Calculations on TbTe [#129] with DFT-r2SCAN (remark: 4f moments left out) yield a magnetic moment per atom of 0.00 μB/atom.
Calculations on In2Ge3Sb2 [Pm] with r2SCAN+rVV10 yield a magnetic moment per atom of 0.00 μB/atom.
With r2SCAN+U, we obtain for Sr₂CoPdO₄ [#123] a magnetic moment per atom of 0.00 μB/atom.
With DFT-r2SCAN, we obtain for Ti₃Mo [#166] a magnetic moment per atom of 0.69 μB/atom.